DFT results

rhombohedral O6 Sn1 Ti1 Y2 (space group R3̄) by r²SCAN+rVV10 → net magnetic moment 0.00 μB per atom
orthorhombic C1 N2 O1 Zn2 (space group Pmn2₁) by r²SCAN+rVV10 → net magnetic moment 0.00 μB per atom
CaMg9V5O15 (space group Cm) by r²SCAN+U → net magnetic moment 0.00 μB per atom
tetragonal Ga1 Se2 Zn1 (space group P4/nmm) by r²SCAN+rVV10 → net magnetic moment 0.00 μB per atom